With r²SCAN+D3(BJ), we obtain for a 2D sheet of gallium(II) sulfide in R-3m (N = 2 layers) an E_vac − E_CBM of 3.63 eV.